Crystal & Symmetry & Case & Method & Remark & Result & expt. \\
\hline
VO2(R) & - & +2% axial strain in the [001] direction & DFT-LDA & - & density of states within about 0.2 eV of the Fermi energy 0.684 states/eV per atom; spin polarisation of the electronic states near the Fermi level 35.53 %; maximum local spin moment 0.603 μ_B; E(ε) − E(0) 1.379 meV/atom; σ_uniaxial (tensile > 0) 2.150 GPa & - \\
monoclinic Gd2O3 & C2/m & - & MACE-MPA-0 (machine-learned potential) & - & E_f -3.6 eV atom⁻¹ & formation enthalpy -1819.6 kJ/mol (monoclinic, 298 K) \\
orthorhombic AgNi2MgGe2 & Pmn2_1, No. 31 & - & GGA-PBEsol & - & density of states within about 0.4 eV of the Fermi energy 0.392 states/eV per atom & - \\
BiInO2Te & I4mm & - & GGA-PBE & - & mass per unit volume 8.128 g/cm3; mean NN distance 2.483 Å; lattice parameter a 3.898 Å; unit-cell parameter c 13.00 Å; average Te-site bond length (21 nearest neighbors) 3.698 Å & - \\
tetragonal ordered AlAs0.5Sb0.5 & P-4m2, No. 115 & -2% axial strain in the [110] direction & PET-MAD-S 1.6 (machine-learned potential) & - & E(ε) − E(0) 1.838 meV/atom; σ_uniaxial (tensile > 0) -1.122 GPa & - \\
rhombohedral GeBi2Te4 & R-3m, No. 166 & at a pressure of 1.5 GPa & DFT-LDA & - & calculated band gap Eg 0.4 eV & GeBi2Te4 (R-3m) at ambient pressure: band gap 0.18 eV \\
rhombohedral BeCd3S3Se & R3m, No. 160 & - & HSE06@PBE & - & calculated direct band gap 2.408 eV & - \\
rhombohedral BiTlSe2 & R-3m, No. 166 & at a pressure of 3 GPa & HSE & - & calculated band gap Eg 0.3 eV & - \\
rhombohedral Zr3La4O12 & R-3, No. 148 & shear strain of +1.5% between the [11-20] and [0001] directions & GGA-PBEsol & - & conduction-band effective mass 1.65 m_e & - \\
In3PAsSb & Cm & +2.4% biaxial strain in the (100) plane & GGA-PBE & - & atomic volume 32 Å^3/atom & - \\
α-GeSe & - & - & DFT-LDA & doubtful & directional harmonic mean hole mass ⟨1/mh*⟩⁻¹ 0.565 m_e & - \\
tetragonal TiHfSr2O6 & P4/m, No. 83 & -1.5% axial strain in the [001] direction & SevenNet-0 (machine-learned potential) & - & E(ε) − E(0) 2.615 meV/atom; σ_uniaxial (tensile > 0) -4.300 GPa & - \\